Calculated properties

* initially bare monoclinic HfO2(-111), after replacing 5.3 O per nm² by 2 Cl each, reaction O(surface) + 2 HCl(g) → 2 Cl(surface) + H2O(g), 1.31 nm² cell: r²SCAN+rVV10 (remark: not checked against measurements; a rebuilt layer, which a real surface needn't reach) mean differential reaction energy over the range from zero to this coverage -1.12 eV, mean ΔE_rxn from 3.1 nm⁻² up to this coverage -0.16 eV
* reaction Ni(tmeda)* → Ni(CH3N(CH3)CH2CHN(CH3)CH3)* + H* on Ni(111), tmeda: tetramethylethylenediamine: rev-vdW-DF2 (remark: the barrier may be too low, as DFT didn't follow the whole path) carbon-hydrogen distance in the activated complex (bond being broken) 1.59 Å, abs(ν_imag) at the TS, rigid slab 806 cm^-1, net atomic Bader charges summed over the adsorbate in the transition state 0.30 e, ZPE difference between transition state and initial state -0.18 eV
* HfO2/SiO2 on Si0.75Ge0.25(001) strained to Si, Si atom (bonded to 3 O at 1.61 to 1.66 Å and 1 Si at 2.52 Å; 1.2 Å from the defect's centre; 2.4 Å into the amorphous SiO2 from the Si0.75Ge0.25/SiO2 interface at the channel's upper face) at an O vacancy (charge 0; 2.2 Å into the amorphous SiO2 from the Si0.75Ge0.25/SiO2 interface at the channel's upper face) in a stack: HSE06 ΔSCF (remark: atoms' shifts narrowly missed their lab check; one small model of the interface; the alloy is an ordered stand-in; the frozen core made Si's shifts 12% too large in test molecules; includes this model's interface dipole) Si 2p core-level shift relative to the mean binding energy inside defect-free Si0.75Ge0.25 3.06 eV
* ZnO, indium at the zinc position, charge +1, no free-carrier scattering, 1e20 defects/cm³, averaged over directions: r²SCAN + T-matrix and Boltzmann transport (remark: this method missed its lab check on dopants that give free carriers; the defect's scattering is probably a little low) lattice thermal conductivity suppression (1 − κL/κL,0) at room temperature 24 %, 1/κ_defective − 1/κ_pristine at room temperature 6.6 m K/kW
* dangling O bond (O bonded to only one Al) near the amorphous Al2O3/single-layer WSe2 interface, 1.2 Å into the amorphous Al2O3 from interface 2: r²SCAN+rVV10 (remark: one site in one model; shallow levels aren't counted; the defect moves or rebonds away from this site) stable charge state across the band gap of monolayer WSe2 -1 e
* LuZn12 in I4/mmm, r2SCAN structure: LAK Sharvin conductance per unit area through the (001) plane 0.599 ×10¹⁵ S/m², Sharvin conductance per unit area through the (100) plane 0.382 ×10¹⁵ S/m², Sharvin conductance per unit area through the (110) plane 0.403 ×10¹⁵ S/m², Sharvin conductance per unit area through the (101) plane 0.555 ×10¹⁵ S/m², Sharvin conductance per unit area through the (111) plane 0.527 ×10¹⁵ S/m²
* gaseous AlMe(NMe2)⁻, singlet, anion of: (dimethylamido)(methyl)aluminium: ωB97X-D3(BJ) Al–C distance (center to ligand) 2.053 Å, d(Al–N) 1.875 Å, θ_C-Al-N 101 °
* SiMe2(NMe2)2 adsorbed on amorphous Si2N2O with 1.7 NH2, 3.4 OH and 3.4 NH per nm², coverage 0.85 per nm², intact: r²SCAN+rVV10 (remark: one small patch, and a learned potential made the glass; the surface is metastable, as it has a lower form) Bader charge on the adsorbate (net, positive for electron loss) 0.05 e, VL shift upon adsorption -0.57 eV